First-principles data

| formula | space group | case | theory | remark | result |
|---|---|---|---|---|---|
| Ca2AlTaO6 | P21/c | (10-1) surface, ending in 2 O over O, from the bulk band edges | HSE06 | - | ionisation energy 7.64 eV |
| Ba₂GeP₂ | P2₁/c | S at the P position, crystallographic site 4e, x/a = 0.24, y/b = 0.6, z/c = 0.66 | DD-RSH-CAM | further charges may be stable | transition level ε(+/−) measured from the VBM 0.90 eV; transition level ε(+/−) measured down from the CBM 0.12 eV |